[SevenNet-l3i5 (machine-learned potential)] tetragonal K2CdGeO4 [I-4, #82]: bulk modulus = 45 GPa
[DFT (PBEsol)] tetragonal ZrSc3In2Al2 [I4mm, #107]: bulk modulus = 84 GPa
[DFT (PBEsol)] orthorhombic In5GaP5Sb [Pmm2, #25]: bulk modulus = 63 GPa
[DFT (PBEsol)] monoclinic K2SnHfTe2Se2 [P2/m, #10]: bulk modulus = 33 GPa
[DFT (r2SCAN)] orthorhombic ZnZrTa [Cmme, #67] (remark: doubtful): bulk modulus = 124 GPa
[PET-OMat-S (machine-learned potential)] tetragonal La4Co3IrGe4 [I-42m, #121]: bulk modulus = 48 GPa
[PET-OMat-S (machine-learned potential)] Ga5PAs2Sb2 [Imm2]: bulk modulus = 55 GPa
[DFT (r2SCAN)] tetragonal Fr2AuCl5 [P4/mmm, #123] (remark: doubtful: it relaxed to a cell whose proportions differ from the given one's by over 8%): bulk modulus = 11 GPa
[DFT (PBEsol)] orthorhombic CuAl5 [Pmmm, #47]: bulk modulus = 94 GPa
[PET-OMAD-S (machine-learned potential)] A15 Mo3Sn [Pm-3n]: bulk modulus = 224 GPa
[DFT (PBEsol)] monoclinic Pb2Sn2Te3Se [Cm, #8]: bulk modulus = 47 GPa
[PET-OMat-S (machine-learned potential)] tetragonal LiCuAl2Se4 [I-42m, #121]: bulk modulus = 51 GPa
[DFT (PBEsol)] tetragonal TiNi2Cu [I-4m2, #119]: bulk modulus = 197 GPa
[SevenNet-0 (machine-learned potential)] NiPt2Cu [Pmmm]: bulk modulus = 199 GPa
[SevenNet-l3i5 (machine-learned potential)] monoclinic HfZrAu4Cu2Zn4 [C2/m, #12] (remark: doubtful: it relaxed to a cell whose proportions differ from the given one's by over 8%): bulk modulus = 109 GPa
[PET-OMAD-S (machine-learned potential)] triclinic Na5LiCl3Br3 [P1, #1]: bulk modulus = 17 GPa